DFT results

Within r2SCAN meta-GGA, the (100) surface of SrLaGaO4 (I4mm) (3.8 Å film) is found to have a VBM depth below vacuum of 4.73 eV. Within r²SCAN+D3(BJ), Pd substituting for Pt in 1T-PtS2 (P-3m1) (11.1% Pd) is found to have a theoretical widest DOS gap near the Fermi level E_F of 0.571 eV and a theoretical ε(lowest unoccupied) − ε(highest occupied) of 0.571 eV. In experiments on undoped PtS2 (P-3m1), the band gap is 0.95 eV (layer-type structure). A neutral O interstitial in TiTa5C3 (R3) (36-atom cell, from the pure elements) was studied in r2SCAN meta-GGA, where its defect formation energy equals -3.14 eV. a (100)-oriented IrIn surface (C2/m, no. 12) (film thickness 17.4 Å) was studied in HSE06 hybrid DFT, where its theoretical energy band gap equals 0.00 eV. Within r2SCAN meta-GGA, the neutral V_Br defect in rock-salt AgBr (Fm-3m, no. 225) (32-atom supercell) is found to have an avg. 1NN radial relaxation around the defect (+ outward, − inward) of -0.830 Å and a maximum change in position of a host atom of 0.830 Å. LiAgAlGaS₄ (I-4, no. 82) was studied in DFT (PBEsol), where its Debye temperature (elastic) equals 307.9 K. Within HSE06 hybrid DFT, Zr8N2O (C2/m) is found to have a theoretical energy band gap of 0.00 eV. Within DFT-LDA, Al4Se3S3 (Cm) is found to have an alloy formation enthalpy from the Cmc21 parent compounds Al₂S₃ and Al₂Se₃ of 14.10 meV atom⁻¹. Within r2SCAN meta-GGA, Fe substituting for Rh in BaRh3B2 (P6/mmm) (1 in 18) is found to have an electronic DOS in a window of about ±0.4 eV centered on the Fermi energy of 0.282 states/eV per atom. Within r²SCAN-L, La₂Ir₄RhGe₃ (C222, no. 21) is found to have an electronic DOS in a window of about ±0.4 eV centered on the Fermi energy of 0.582 states/eV per atom. Within r²SCAN+D3(BJ), an atomically thin sheet of Ti₂Sn₃S₄Se₆ (Cm, no. 8) (2-layer slab) is found to have a mean distance to the closest neighbouring atom of 2.544 Å, a thickness t measured between outermost atomic centres of 9.361 Å and a mean interlayer distance of 6.072 Å. Within PBEsol+DMFT, HfMnIr₂ (Pmmm, no. 47) is found to have a maximum dynamically screened moment of a d shell in the paramagnetic state of 3.722 Bohr magnetons and a highest instantaneous on-site magnetic moment of the d electrons of 3.861 Bohr magnetons. a (110)-oriented ordered Cd₀.₅Hg₀.₅Te surface (I-42d, no. 122) (film thickness 6.9 Å) was studied in BLYP (remark: doubtful: it includes the strain energy of another functional's geometry), where its surface energy γ equals 0.13 J/m². Within rev-vdW-DF2, the Bi_Si defect in HfPtSi (Pnma, no. 62) (1 of 8 replaced) (remark: doubtful: it includes the strain energy of another functional's geometry) is found to have an energy of substitution of 3.73 eV. Within DFT-LDA, Li₄CuNCl₂ (Immm, no. 71) is found to have an average volume per atom of 14.6 Å³ per atom. Cs₂MgBr₃Cl (Immm, no. 71) was studied in MACE-MPA-0+D3(BJ) (machine-learned potential), where its formation energy per atom equals -2.04 eV/atom. a (100)-oriented Y₃CBi surface (P4/mbm, no. 127) (film thickness 6.9 Å) was studied in DFT (PBEsol), where its work function φ equals 2.83 eV. Within DFT (PBEsol), the Fe_Ir defect in Ca₂RuIrSn₄ (Amm2, no. 38) (1 of 4 replaced) is found to have an energy of substitution of 1.37 eV. Within HSE06 hybrid DFT, the neutral Ir_In defect in Ba₃Ir₄In₄ (I-42m, no. 121) (33-atom supercell) is found to have an electronic DOS in a window of about ±0.4 eV centered on the Fermi energy of 0.549 states/eV per atom. P substituting for S in Cs2WSBr5 (I4mm) (1 in 4) was studied in HSE06 hybrid DFT (remark: doubtful: it includes the strain energy of another functional's geometry), where its energy of substitution equals 1.23 eV. Within r2SCAN meta-GGA, a (010)-oriented K₂BF₆ surface (Cm, no. 8) (film thickness 5.2 Å) is found to have a surface energy γ of 0.13 J/m². Within MACE-MPA-0+D3(BJ) (machine-learned potential), RuAl2 (I4/mmm) is found to have a formation energy per atom of -0.73 eV/atom. The Li_V defect in tetragonal zircon BiVO₄ (I4₁/amd, no. 141) (1 of 6 replaced) was studied in HSE06 hybrid DFT, where its lattice parameter along the a axis equals 7.099 Å, its lattice constant c equals 6.613 Å, its ⟨d_NN⟩ (dopant site, 4-fold coordination) equals 2.089 Å and its relative variation of the volume per atom equals -2.693 %. Within r2SCAN meta-GGA, a (110)-oriented CoCr₂Se₄ surface (C2/m, no. 12) (film thickness 6.8 Å) is found to have a mean distance to the closest neighbouring atom of 2.416 Å, a slab thickness d between the centres of the outermost atoms of 5.909 Å and a shortest interatomic distance d_min of 2.397 Å. PtAgCuAl₉ (P4mm, no. 99) was studied in N12, where its electronic DOS in a window of about ±0.4 eV centered on the Fermi energy equals 0.303 states/eV per atom. The (010) surface of MgHg2Te3 (Imm2) (13.8 Å film) was studied in r2SCAN meta-GGA, where its surface energy γ equals 0.15 J/m². Fe₂PtNiN (P4/mmm, no. 123) was studied in BEEF-vdW, where its electronic DOS in a window of about ±0.4 eV centered on the Fermi energy equals 0.822 states/eV per atom, its spin polarization near the Fermi level equals -63.82 % and its largest local magnetic moment (spin contribution) equals 2.685 Bohr magnetons. Within BEEF-vdW, the Sb_Co defect in CoB₂O₄ (C2/c, no. 15) (25% Sb doping) (remark: not the ground state) is found to have a M_tot per cell of 8 Bohr magnetons and a largest local magnetic moment (spin contribution) of 2.448 Bohr magnetons. Within DFT (PBEsol), CsPb₂F₅ (I4/mmm, no. 139) (remark: without LO-TO splitting) is found to have an ω_max(Γ) of 314 cm-1. Within MACE-MPA-0 (machine-learned potential), a (100)-oriented Mn₂ZrWO₈ surface (Cmmm, no. 65) (film thickness 9.7 Å) (remark: not the ground state) is found to have a surface energy γ of 1.06 J/m². Within r2SCAN meta-GGA, the neutral V_Al defect (site 1 of 2) in ordered Al₂Zr₀.₅Ti₀.₅O₅ (Amm2, no. 38) (48-atom supercell, elemental reference states) is found to have a defect formation energy of 12.77 eV. Within HSE06 hybrid DFT, K₄PdAs₂ (R-3m, no. 166) is found to have a theoretical energy band gap of 0.00 eV.